Simulation summary

crystal	symmetry	system	theory	remark	result
TiTeSe4O12	P-1	-	r2SCAN	-	volume 15.1 Å³ per atom
rhombohedral BiSbSe2Te	R3m, no. 160	-	PET-OMat-S+D3(BJ) (machine-learned potential)	-	formation energy from the elements -0.25 eV/atom
tetragonal Nb2W	I4/mmm, no. 139	-	PBEsol	-	volume 16.8 Å³ per atom
Ta2CN	P-6m2	-	r²SCAN+rVV10+SOC	-	density of states N(E) averaged over approximately E_F ± 0.4 eV 0.478 states/eV per atom
tetragonal Bi2O2Te	I4/mmm, no. 139	Gd incorporated on the Bi sublattice, 1-in-10 replacement	PBEsol	-	length of lattice vector a 3.962 Å; lattice constant c 12.60 Å; ⟨d⟩ from the doped site to its 4 NNs 2.287 Å; volume change per atom -0.439 %
rhombohedral Hf3Ta3Zr2V	R3, no. 146	-	LDA	doubtful: it includes the strain energy of another functional's geometry	mixing energy relative to HfTaZr and HfTaV in the P3m1 structure -21.64 meV atom⁻¹
tetragonal Mg9In2Sn	P4/mmm, no. 123	-	TPSS	-	density of states N(E) averaged over approximately E_F ± 0.4 eV 0.388 states/eV per atom
rhombohedral Mn2AuN	R-3m, no. 166	(11-20) slab, film 8.6 angstroms in thickness	PBEsol	-	mean nearest-neighbour distance 2.091 Å; geometric slab thickness excluding atomic radii 7.185 Å; minimum interatomic distance 1.841 Å
tetragonal Fe5Co4	I4/mmm, no. 139	(110) slab, film 11.9 angstroms in thickness	r2SCAN	-	net magnetic moment μ 2.39 Bohr magnetons per atom
monoclinic KAuCl2	C2/m, no. 12	(100) slab, film 8.1 angstroms in thickness	LDA	doubtful: it includes the strain energy of another functional's geometry	specific surface energy 0.11 J m-2
tetragonal Pt4NiCu4	I4/mmm, no. 139	(001) slab, film 3.7 angstroms in thickness	EAM (force field)	-	specific surface energy 2.46 J m-2
tetragonal Nb5Pd4Au	P4/mmm, no. 123	(110) slab, film 7.9 angstroms in thickness	PBEsol	-	specific surface energy 2.37 J m-2
K2Cd3SnP4	Cm	(010) surface, 4.3 Å film	PET-MAD-S 1.6+D3(BJ) (machine-learned potential)	-	specific surface energy 0.64 J m-2
trigonal NaFeO6I	P312, no. 149	(11-20) slab, film 5.0 angstroms in thickness	HISS	-	IP 8.75 eV
monoclinic Li2In2SiS6	Cc, no. 9	neutral S monovacancy (site 6 of 6), 44-atom cell, μ_i = μ_i(pure element)	SevenNet-0 (machine-learned potential)	-	formation enthalpy 2.03 eV
monoclinic Pb3S2Se	C2/c, no. 15	(010) slab, film 19.0 angstroms in thickness	r²SCAN+rVV10	doubtful: it includes the strain energy of another functional's geometry	specific surface energy 0.58 J m-2
orthorhombic Hg3SeTe2	Imm2, no. 44	-	vdW-DF	-	theoretical E_gap (HOMO-LUMO) 0.000 eV
Pd2PtGe2	Cmc21	(010) surface, 13.6 Å film	rev-vdW-DF2	doubtful: it includes the strain energy of another functional's geometry	specific surface energy 1.19 J m-2
HfPt8	I4/mmm	(100) surface, 16.8 Å film	r2SCAN	-	work function Φ 5.20 eV
cubic Ba2UMnO6	Fm-3m, no. 225	-	r2SCAN	-	maximum local spin moment 4.385 Bohr magnetons
orthorhombic ScTeI	Pmmn, no. 59	atomically thin sheet, N = 3 layers	LDA	doubtful	conduction-band effective mass 0.62 mₑ
Ti2MoNi	P4/mmm	(110) surface, 8.7 Å film	v2-sregTM	-	work function Φ 4.41 eV
monoclinic Pd6Au2Ag	C2/m, no. 12	(100) slab, film 8.4 angstroms in thickness	TM	-	density of states N(E) averaged over approximately E_F ± 0.2 eV 1.419 states/eV per atom
BeP2	P21/c	(001) surface, 10.3 Å film	PBEsol	-	specific surface energy 1.22 J m-2
rhombohedral ScZn2SbO6	R3, no. 146	neutral Zn monovacancy (site 2 of 2), 40-atom supercell	MS1	-	total spin magnetic moment of the cell 2 Bohr magnetons; maximum local spin moment 0.192 Bohr magnetons
AgNiO2	-	thin (100)-oriented layer, ~10 Å thick, indexed on the ordered crystal's axes, outermost O replaced by Se	PBEsol	-	mean nearest-neighbour distance 1.974 Å; thickness between the outermost atoms 10.66 Å; distance from a substituent to the closest unsubstituted atom of the slab 2.329 Å
monoclinic HgIn2Se2Te2	C2, no. 5	Ga incorporated on the In sublattice (site 1 of 2), 1-in-10 replacement	PET-OMat-S+D3(BJ) (machine-learned potential)	-	substitution energy E_sub -0.08 eV
tetragonal WPt5Cu4	P4/mmm, no. 123	(110) slab, film 3.9 angstroms in thickness	vdW-DF	doubtful: it includes the strain energy of another functional's geometry	specific surface energy 1.85 J m-2
vacancy-ordered double perovskite Rb2ZrCl6	Fm-3m	-	mBEEF	-	theoretical largest energy gap near the Fermi level 4.162 eV; theoretical E_gap (HOMO-LUMO) 4.162 eV
MoPd5	-	thin (10-10)-oriented layer, ~8 Å slab cut parallel to the {11-20} planes of the hexagonal parent structure	SCAN+rVV10	-	work function Φ 4.85 eV
FeNb2O6	C2/m	-	PBEsol	-	K_0 114 GPa
tetragonal Ni3Au4	I4/mmm, no. 139	Pd incorporated on the Au sublattice (13-fold site), 1-in-20 replacement	r²SCAN+rVV10	doubtful: it includes the strain energy of another functional's geometry	substitution energy E_sub -0.29 eV